Simulation summary

CoSi2(111) (bare, Si-Co-Si termination), MoO2Cl2 adsorbed on a full inhibitor layer of (dimethylamino)trimethylsilane (bound by SiMe3(NMe2) → SiC5H14N* + H*; 2.7 per nm²), less one molecule per cell,, A = 1.10 nm² per cell by r²SCAN+rVV10 -> shortest Cl–Si distance between the molecule and the surface (Cl in the molecule, Si in the surface) 2.26 angstrom, shortest O–Si distance between the molecule and the surface (O in the molecule, Si in the surface) 1.71 angstrom, h(Mo) of the precursor above the uppermost heavy atom of the unperturbed layer -3.9 angstrom, net Bader charge of the adsorbed molecule -1.95 e
amorphous HfO2 with 6.7 OH/nm², reaction MoOCl4 → MoOCl4* (in which the surface's O-H bond parts), A = 1.19 nm² per cell by optB88-vdW//r²SCAN+rVV10 (remark: not checked against measurements; one patch of a glass that a learned potential made; other bonds change too) -> reaction energy before product desorption, relative to the separated reactants -2.11 eV
pristine Ru(0001), bis(ethylcyclopentadienyl)ruthenium adsorbed on a full inhibitor layer of (dimethylamino)dimethyl(octyl)silane (bound by SiMe2(nOct)(NMe2) → SiC12H28N* + ½ H2; 1.9 per nm²), less one molecule per cell,, 1.57 nm² slab cell, gas phase at 10 Pa by transition-state theory on optB88-vdW//r²SCAN+rVV10 (remark: not checked against measurements; the reference layer relaxed to a lower form; with estimated vibrations) -> log10 θ_eq of the intact molecule at 250 °C, neglecting reactions -1.8
pristine Co(0001), reaction Ru(acac)3 → C15H20O6Ru* + H* (by C-H scission; Ru(acac)3 = tris(acetylacetonato)ruthenium), 1.47 nm² slab cell, gas phase at 10 Pa by transition-state theory on optB88-vdW//r²SCAN+rVV10 (remark: r2SCAN+rVV10 missed its lab check on sticking probabilities; a higher saddle may lie on the way; assumes that the H is carried off; crowded by its periodic images; the adsorbed molecule has a nearly broken bond; with estimated vibrations) -> base-10 logarithm of the per-site net rate in s⁻¹ at 150 °C, assuming no competing reactions -0.5, base-10 logarithm of the per-site net rate in s⁻¹ at 250 °C, assuming no competing reactions 1.8, base-10 logarithm of the per-site net rate in s⁻¹ at 350 °C, assuming no competing reactions 3.3, base-10 logarithm of the per-site net rate in s⁻¹ at 450 °C, assuming no competing reactions 3.2
pristine Cu(111), reaction Ru(EtCp)2 → C14H17Ru* + H* (by C-H scission; Ru(EtCp)2 = bis(ethylcyclopentadienyl)ruthenium) at a full inhibitor layer of 1-hexene (bound by BuCHCH2 → C6H11* + ½ H2; 2.7 per nm²), less one molecule per cell,, 1.48 nm² slab cell, gas phase at 10 Pa by transition-state theory on r²SCAN+rVV10 (remark: not checked against measurements; an unconfirmed saddle; with estimated vibrations) -> Arrhenius E_a of the reaction from the adsorbed state at 250 °C 1.11 eV, log10(A / s⁻¹) for the reaction from the adsorbed state at 250 °C 13.9, log10 k_fwd (k_fwd in s⁻¹, adsorbed reactant) at 250 °C 3.2, log10 of the rate constant of the reverse reaction in s⁻¹ at 250 °C 3.5, log10 of the probability of reaction per gas-surface collision at 250 °C -4.2
a-Al2O3 with 7.2 F/nm², reaction Ru(tmm)(CO)3 → Ru(tmm)(CO)2* + CO (Ru(tmm)(CO)3 = tricarbonyl(trimethylenemethane)ruthenium) at a full inhibitor layer of (dimethylamino)trimethylsilane (bound by SiMe3(NMe2) → SiMe3(NMe2)*; 0.9 per nm²), 1.11 nm² slab cell, gas phase at 10 Pa by transition-state theory on r²SCAN+rVV10 (remark: not checked against measurements; one patch of a glass that a learned potential made; the slab has a lower form; with estimated vibrations) -> base-10 logarithm of the per-site net rate in s⁻¹ at 150 °C, assuming no competing reactions -11.7, base-10 logarithm of the per-site net rate in s⁻¹ at 250 °C, assuming no competing reactions -9.5, base-10 logarithm of the per-site net rate in s⁻¹ at 350 °C, assuming no competing reactions -7.9
disordered RuO2/Ru(0001) with 3.8 OH nm⁻², a stand-in for ruthenium's native oxide, reaction Mo(NtBu)2(NMe2)2 → C12H29MoN4* + H* (by C-H scission; Mo(NtBu)2(NMe2)2 = bis(tert-butylimido)bis(dimethylamido)molybdenum), A = 1.57 nm² per cell by r²SCAN+rVV10 (remark: one patch of a glass that a learned potential made) -> d_TS(C–H) of the bond cleaved in the reaction 1.64 angstrom, TS imaginary frequency (lower bound) 435 cm⁻¹
Si(100)-(2×1), with one H on each dimer atom, carrying the product of Si-H* + MoO2Cl2 → Si-MoO2Cl* + HCl (with one of its O inserted into a bond of the surface), H2 adsorbed, A = 1.18 nm² per cell by r²SCAN+rVV10 (remark: the precursor's own reaction is doubtful) -> shortest H–Mo distance between the molecule and the surface (H in the molecule, Mo in the surface) 1.82 angstrom, increase in d(H-H) over its gas-phase value for the adsorbed molecule's most stretched H-H bond 19 %
amorphous Si3N4 surface with 4.3 NH2 nm⁻² and 4.3 NH nm⁻², reaction N-H* + HfCl4 → N-HfCl3* + HCl at a full inhibitor layer of octylphosphonic acid (bound by OctPO3H2 + NH2* → PC8H18O3* + NH3; 4.3 per nm²), less one molecule per cell,, 1.16 nm² slab cell, gas phase at 10 Pa by transition-state theory on optB88-vdW//r²SCAN+rVV10 (remark: not checked against measurements; its edge-sharing tetrahedra may be unusually reactive; one patch of a glass that a learned potential made; the reference layer relaxed to a lower form; the slab has a lower form; with estimated vibrations) -> base-10 logarithm of the per-site net rate in s⁻¹ at 150 °C, assuming no competing reactions -16.8, base-10 logarithm of the per-site net rate in s⁻¹ at 250 °C, assuming no competing reactions -14.0, base-10 logarithm of the per-site net rate in s⁻¹ at 350 °C, assuming no competing reactions -12.0
clean TiN(100) surface, reaction [C8H18O3P]* + Ru(tmm)(CO)3 → [C8H18O3P]Ru(tmm)(CO)2* + CO (Ru(tmm)(CO)3 = tricarbonyl(trimethylenemethane)ruthenium) at a full inhibitor layer of octylphosphonic acid (bound by OctPO3H2 → PC8H18O3* + ½ H2; 5.0 per nm²), 1.78 nm² slab cell, gas phase at 10 Pa by transition-state theory on rev-vdW-DF2//r²SCAN+rVV10 (remark: not checked against measurements; from a constrained structure, not a true saddle; the final products' energy is unknown; with estimated vibrations) -> base-10 logarithm of the per-site net rate in s⁻¹ at 150 °C, assuming no competing reactions -54.2, base-10 logarithm of the per-site net rate in s⁻¹ at 250 °C, assuming no competing reactions -44.3, base-10 logarithm of the per-site net rate in s⁻¹ at 350 °C, assuming no competing reactions -37.6
pristine W(110), reaction Al(iBu)3 → C12H26Al* + H* (by C-H scission; Al(iBu)3 = triisobutylaluminium) at a full inhibitor layer of butanethiol (bound by BuSH → C4H9S* + ½ H2; 6.1 per nm²), 1.48 nm² slab cell, gas phase at 10 Pa by transition-state theory on r²SCAN+rVV10 (remark: not checked against measurements; from a constrained structure, not a true saddle; the final products' energy is unknown; with estimated vibrations) -> base-10 logarithm of the per-site net rate in s⁻¹ at 150 °C, assuming no competing reactions -53.1, base-10 logarithm of the per-site net rate in s⁻¹ at 250 °C, assuming no competing reactions -43.6, base-10 logarithm of the per-site net rate in s⁻¹ at 350 °C, assuming no competing reactions -37.2
amorphous SiO2 with 4.1 OH per nm², carrying the product of O-H* + Ru(acac)2(CO)2 → O-Ru(acac)(CO)2* + Hacac, reaction Ru(acac)(CO)2* + H2 → RuH(CO)2* + Hacac, 1.45 nm² cell, gas at 10 Pa by transition-state theory on HSE06-D3(BJ)//r²SCAN+rVV10 (remark: not checked against measurements; one patch of a glass that a learned potential made; the precursor's own reaction is doubtful; the slab has a lower form) -> Arrhenius E_a of the reaction from the adsorbed state at 250 °C 0.78 eV, log10 k_fwd (k_fwd in s⁻¹, adsorbed reactant) at 250 °C 4.7, log10 of the rate constant of the reverse reaction in s⁻¹ at 250 °C 1.7, Arrhenius activation energy for desorption of the gaseous product at 250 °C 1.59 eV, log10[k_des(product) (s⁻¹)] at 250 °C 3.0, log10 of the probability of reaction per gas-surface collision at 250 °C -5.3
amorphous MoO3 with 4.1 × 10¹⁴ OH/cm² (model of Mo native oxide), reaction O-H* + Mo(MeCp)(CO)2(NO) → O-Mo(CO)2(NO)* + MeCpH (Mo(MeCp)(CO)2(NO) = dicarbonyl(methylcyclopentadienyl)(nitrosyl)molybdenum), A = 1.46 nm² per cell by optB88-vdW//r²SCAN+rVV10 (remark: not checked against measurements; one patch of a glass that a learned potential made) -> reaction energy before product desorption, relative to the separated reactants -1.17 eV
clean c-TaN(100), distorted, reaction HfCl4 → HfCl3* + Cl* at a full inhibitor layer of butylphosphonic acid (bound by BuPO3H2 → PC4H10O3* + ½ H2; 5.2 per nm²), A = 1.54 nm² per cell by optB88-vdW//r²SCAN+rVV10 (remark: not checked against measurements; a structure isn't fully relaxed; from a constrained structure, not a true saddle; its electronic state is in doubt; the ideal slab's distortion is peculiar to this cell) -> TS energy relative to separated reactants 6.06 eV, surface reaction barrier starting from the adsorbed state 6.67 eV
Cu2O(100) with 5.6 bridging OH per nm² (a model of copper's native oxide), HfCl4 adsorbed on a full inhibitor layer of 3-hexyne (bound by hexyne + H* → C6H11*; 2.8 per nm²), 1.43 nm² cell by optB88-vdW//r²SCAN+rVV10 (remark: not checked against measurements; includes a rearrangement of the surface; it binds more strongly between the inhibitors) -> adsorption energy for molecular (undissociated) adsorption, negative if favourable -1.06 eV
Ge(100)-(2×1), with one H on each dimer atom, reaction Ge-H* + Hf(NMe2)4 → Ge-NMe2* + HfH(NMe2)3 (Hf(NMe2)4 = tetrakis(dimethylamido)hafnium), 1.28 nm² cell by r²SCAN+rVV10 (remark: this method missed its lab check on barriers; a lower path may exist) -> surface reaction barrier starting from the adsorbed state 1.04 eV, TS energy relative to separated reactants 0.35 eV